Computed values

At the r²SCAN level, SnPtCa in No. 62 shows a plasma frequency of 3.87 eV, an rms band velocity at the Fermi level of 5.95 ×10⁵ m/s, an interconnect figure of merit ρλ of 20.9 ×10⁻¹⁶ Ω m², a ħω_p,min of 3.09 eV, a maximum Drude plasma frequency of 4.36 eV and a ρλ product along the best axis of 16.8 ×10⁻¹⁶ Ω m².